According to PBE, Dy1 Mn6 Sn6 (space group No. 191) has an average volume per atom of 17.8 A^3/atom.

At the BLYP level, Ca2 O6 Sn1 Ti1 (space group No. 38) shows an average volume per atom of 14.8 A^3/atom.

At the r2SCAN+D3(BJ) level, CdSiN2 (space group P-6m2) shows an average volume per atom of 14.2 A^3/atom.

According to MACE-MPA-0+D3(BJ) (machine-learned potential), ordered Ge0.25Si0.75O2 (space group No. 150) (+2% (0001) biaxial strain) has an average volume per atom of 16.8 A^3/atom.